Calculated properties

We ran r2SCAN meta-GGA on a (110) slab of Hf₄C₃N [P4/mmm, tetragonal] (11.4 Å thick layer) and found that its mean nearest-neighbor separation is 2.235 Å, its extent of the slab's atomic coordinates along the surface normal is 9.275 Å and its minimum atomic pair distance r_min is 2.138 Å.

We ran r2SCAN meta-GGA on the (10-10) surface of UOs2 [P63/mmc] (9.3 Å film) and found that its mean nearest-neighbor separation is 2.543 Å, its extent of the slab's atomic coordinates along the surface normal is 7.766 Å and its minimum atomic pair distance r_min is 2.413 Å.